{"compound": "trigonal Ba1 S3 Y2", "space_group": "No. 164", "system": "(10-10)-oriented surface, slab thickness = 3.4 Å", "method": "r2SCAN", "mean NN distance [Å]": 2.563, "separation of the film's two opposite outermost atomic planes [Å]": 2.284, "minimum atomic pair distance r_min [Å]": 2.422}
{"compound": "tetragonal Nb2 Ta5 Ti1", "space_group": "No. 139", "system": "neutral Nb on the Ta site (next to 8 Ta), vs. pure elements, 32 atoms/cell", "method": "vdW-DF2", "remark": "doubtful: it includes the strain energy of another functional's geometry", "defect formation enthalpy ΔHf [eV]": -0.1}
{"compound": "cubic Mn1 Ti1 V1 W1", "space_group": "No. 216", "system": "(110)-oriented surface, slab thickness = 10.6 Å", "method": "HSE06", "DOS near EF (about ±0.2 eV) [states/eV per atom]": 0.933}
{"compound": "Hf4SnC2Se", "space_group": "P-6m2", "method": "HSE12s", "DOS near EF (about ±0.4 eV) [states/eV per atom]": 0.255}
{"compound": "PtSSe", "space_group": "P-3m1", "system": "sheet, 2 layers", "method": "rVV10", "calculated band gap Eg [eV]": 0.5}
{"compound": "orthorhombic Au1 Ba1 Ga2 Mg1", "space_group": "No. 44", "system": "(100)-oriented surface, slab thickness = 4.5 Å", "method": "r2SCAN", "surface energy σ [J/m²]": 0.8}
{"compound": "trigonal Ca1 O6 Sn1 Te1", "space_group": "No. 149", "system": "(11-20)-oriented surface, slab thickness = 5.3 Å", "method": "HSE06", "surface energy σ [J/m²]": 1.3}
{"compound": "trigonal ordered In0.375Ga0.625Sb", "space_group": "No. 156", "method": "r2SCAN", "a-axis length [Å]": 4.434, "c lattice constant [Å]": 29.35}